Computed values

Formula  Symmetry  Functional  Mean Bader basin volume V_Bader of Rb [Å³]  Mean Bader basin volume V_Bader of Nb [Å³]  Mean Bader basin volume V_Bader of P [Å³]
Rb6NbP4  P6_3mc  r2SCAN+rVV10  30.7  16.4  44.3